lithium aluminum disulfide [P3m1], (11$\bar{2}$0) slab, slab thickness = 7.5 Å | PBE (remark: doubtful: it includes the strain energy of another functional's geometry) | E$_{surf}$: 0.28 J m-2